Calculated properties

At the level of a mean-field microkinetic model on r2SCAN+rVV10//rev-vdW-DF2 (worse than guessing on published processes), thermal ALD of Ir on Ir(211) from Ir(EtCp)(chd), then CH3OH (doses: 10 Pa for 2 s then 100 Pa for 10 s, with 5 s purges, chd: 1,3-cyclohexadiene) (remark: this model missed its lab check; every site acts as a step edge in the model; the precursor already loosens a ligand as it lands; the model has no sink for the precursor's carbon, so any that stays limits growth; no growth of Ir, with solid C favoured; that may be false, as this functional puts deposition too far uphill) shows a net areal density of Ir atoms added per cycle at 100 °C of 0.00 atoms/nm², a net areal density of Ir atoms added per cycle at 200 °C of 0.00 atoms/nm², a net areal density of Ir atoms added per cycle at 300 °C of 0.00 atoms/nm² and a net areal density of Ir atoms added per cycle at 400 °C of 0.00 atoms/nm².